Calculated properties

c-silicon, Zn–Zn defect pair (Zn_Si–Zn_Si), charge -1, spin 1/2, about C2h symmetry, nucleus: Si with 4 Si at 2.34 to 2.36 Å, 3.8 Å from the atom with the most spin, mean of 4 alike; DD-PBE0 on HSE06 geometries (remark: probably depends on the cell's size; the isotropic part lacks core polarization); isotropic part of the ²⁹Si hyperfine tensor -3.28 MHz; axial spin-dipolar term b of the ²⁹Si A-tensor (A∥ = a_iso + 2b) -1.79 MHz
AlSb [F-43m], Si on Sb's site at the intrinsic stacking fault on (111), charge -1, relative to its site in the bulk on the polar fault's lower-energy side; HSE06 on r2SCAN geometries (VASP) (remark: not checked against measurements; uncertain by about 0.005 eV from the potential step across the fault); relative defect energy ΔE at a hexagonal (h) site 0.5 Å from the fault mid-plane towards the anion-polar face 0.030 eV; relative energy of the site with local hexagonal stacking 3.1 Å from the fault midplane on the cation-face side 0.024 eV; segregation energy E_seg (negative if favorable) in locally cubic stacking, 4.0 Å from the fault center on the anion-face side 0.007 eV
wurtzite Al0.75Sc0.25N with Zn on 4.17% of the cation sites and Hf on 4.17% of the cation sites, stress-free, one quasi-random Al32Sc12Hf2Zn2N48 cell, single domain; DFT-LDA (remark: not checked against measurements); piezoelectric stress coefficient e33 2.63 C/m²; piezoelectric stress coefficient e31 -0.78 C/m²; piezoelectric stress coefficient e15 -0.30 C/m²; piezoelectric modulus e31,f of a laterally clamped film -2.51 C/m²
a-Si2N2O, reaction Si-N + H2O → Si-OH + H-N of one molecule with one Si-N bond, single representative site, d(Si–N) = 1.75 Å, attacked Si coordination: 1 O + 3 N, leaving N coordination: 3 Si, ∠Si–N–Si = 87° and 134° to the breaking bond; r2SCAN+rVV10 (remark: this method missed its lab check on reaction energies; a learned potential made the glass; other bonds change too; the attacked bond doesn't fully break); reaction free energy (25 °C, 1 bar of each gas) 1.17 eV; reaction free energy (400 °C, 1 bar of each gas) 1.83 eV; reaction free energy (900 °C, 1 bar of each gas) 2.67 eV
maslovite (PtBiTe), r2SCAN lattice parameters and atomic positions; HSE06 + Boltzmann transport with a constant mean free path (remark: not checked against measurements; without dispersion, so weakly bound layers or chains may lie too far apart); transverse Lorentz-force magnetoresistance Δρ/ρ (mean over three axes, B × MFP = 100 T nm) 1.4 %; transverse Lorentz-force magnetoresistance Δρ/ρ (mean over three axes, B × MFP = 1000 T nm) 47 %; orbital Δρ/ρ (B ∥ I, three-axis average, Bℓ = 100 T nm) 0.80 %; orbital Δρ/ρ (B ∥ I, three-axis average, Bℓ = 1000 T nm) 31 %
unsupported 6-cation-layer slab model of the (11-20) surface of α-Al2O3 (corundum, R-3c), Miller indices referred to a 4.8 × 4.8 × 13.0 Å cell, under -2% biaxial strain, clean surfaces; one-shot HSE06 on r2SCAN+rVV10 orbitals and geometries (remark: this method missed its lab check; the k-mesh can miss a band edge); depth of the bulk valence band maximum below the average of the two surface vacuum levels 9.44 eV
wurtzite-structure GaN with 33.3% of its cation sites occupied by Sc, (0001)-oriented film at -2% biaxial strain, single Ga32Sc16N48 special quasirandom structure; r2SCAN+rVV10 (remark: not checked against measurements); cell parameter a 3.233 angstrom; unit-cell dimension along the c axis 5.296 angstrom
cubic Y2O3 [Ia-3], N on O's site next to a vacancy of Y, in its lowest form at each charge; HSE (remark: not checked against measurements); (2+/+) defect level above the top of the valence band 2.19 eV; pressure coefficient of the (+2/+1) charge transition level with respect to the valence band edge -22 meV/GPa; linear pressure coefficient of E_CBM − ε(+2/+1) 51 meV/GPa
gallium zinc oxide (amorphous, 1 Ga per 1 Zn), O atom (neighbours Ga at 1.90 Å (which has 4 O), Ga at 1.93 Å (4 O), Zn at 1.99 Å (3 O), Zn at 2.20 Å (4 O); 2.45 Å from the defect) at an O vacancy holding two H (charge +1; as two H on metals; the missing O was bonded to 2 Ga and 1 Zn; nearest metals Ga at 2.0 Å, Zn at 2.0 Å, Ga at 2.4 Å, Zn at 3.1 Å and Ga at 3.2 Å); HSE06 on r2SCAN geometries (remark: a learned potential made the glass; the structure isn't a minimum in HSE06; this form is never the stable one in HSE06); isotropic ¹⁷O hyperfine constant a_iso -44.8 MHz; ¹⁷O hyperfine principal value (smallest in magnitude) -36.2 MHz; ¹⁷O hyperfine coupling Ayy (intermediate-magnitude principal value) -36.3 MHz; ¹⁷O hyperfine tensor eigenvalue of greatest magnitude -61.8 MHz
InGaZnO4 (IGZO) [P2/m, monoclinic], H–Mg defect pair (H_i–Mg_Zn), Ga and Zn arranged in rows, defect of C1 symmetry in the +1 charge state; HSE06 at r2SCAN's lattice; H–O bond length at the defect 0.966 angstrom; H···O distance from the defect H atom to the nearest acceptor it points toward 2.093 angstrom
PtY2 [Pnma, orthorhombic], geometry optimized at the r²SCAN level, axis convention b < a < c; HSE06 + Boltzmann transport with a constant mean free path (remark: not checked against measurements); transverse Lorentz-force magnetoresistance Δρ/ρ (mean over three axes, B × MFP = 100 T nm) 2.4 %; transverse Lorentz-force magnetoresistance Δρ/ρ (mean over three axes, B × MFP = 1000 T nm) 52 %; orbital Δρ/ρ (B ∥ I, three-axis average, Bℓ = 100 T nm) 0.86 %; orbital Δρ/ρ (B ∥ I, three-axis average, Bℓ = 1000 T nm) 14 %
O_i near the a-SiO2/a-InGaZnO4 interface, in the amorphous InGaZnO4 layer, 6.2 Å away from interface 2, +2 state bound to 1 In + 1 O + 1 Zn, -2 state to 2 Ga + 1 In + 1 Zn; HSE (remark: one site in one model; this method missed its lab check); a_iso (17O, atom with the most spin, q = -1) -41.9 MHz
CH3CH2I/Ir(111) adsorption system; optB88-vdW//rev-vdW-DF2 (remark: the same calculation in rev-vdW-DF2 missed its lab check); adsorbate binding energy (negative = attractive) -1.13 eV; E_form (ref. CH4(g), HI(g), H2(g)) 0.07 eV
amorphous Al2O3 layer between (001)-oriented TaN electrodes with an additional 4.8 oxygen atoms per square nanometre, O atom (bonded to 2 Al at 1.74 to 1.79 Å and 1 Ta at 2.09 Å; 1.9 Å into the amorphous Al2O3 from the electrode's outer plane) in a stack; r²SCAN (remark: one small model of the interface; the stack has a lower, rebuilt form); Bader atomic charge QB(O) in the electronic ground state -1.61 e; core-hole-induced increase in on-site electron occupation for bands within about 1 eV of EF -0.01
the reaction CHNH* → HCN* + H* on Al-terminated θ-CuAl2(001); r2SCAN+rVV10//rev-vdW-DF2 (remark: not checked against measurements; the surface itself rearranges); energy of reaction with all species adsorbed separately 0.79 eV
an O vacancy near the interface of Al2O3 on Al0.25Ga0.75N(0001), 0.8 Å into the amorphous Al2O3 from interface 1, the Ga face, (0001), of Al0.25Ga0.75N against Al2O3, at a site bonded to 2 Al + 1 Ga; HSE (remark: one site in one model; a metastable level; this method missed its lab check; includes rebonding); ε_vert(+1→0) − E_VBM(Al0.25Ga0.75N) 3.59 eV; lattice relaxation energy following the vertical +1 → 0 transition 1.27 eV; ε_vert(0→+1) − E_VBM(Al0.25Ga0.75N) 0.75 eV; lattice relaxation energy following the vertical 0 → +1 transition 1.57 eV; total mass-weighted displacement, +1/0 4.1 amu^½ Å